Simulation summary

surface-fluorinated monoclinic HfO2(001) bearing 7.6 bridging fluorine atoms per square nanometer, surface Hf atom (bonded to 4 O and 2 F, and to Cl of the adsorbate; 0.9 Å below the adsorbate-free surface's top heavy atom) beside reacted HCl (split into Cl (on Hf) and H (on O)), surface coverage 0.95 nm⁻²
functional: r²SCAN on r²SCAN+rVV10 geometries
remark: one of several forms of this termination; the surface is metastable, as it has a lower form; other products may be lower
ground-state partial charge on Hf from Bader analysis: 2.67 e
Q_Bader of Hf (final state, incl. core-hole charge): 2.80 e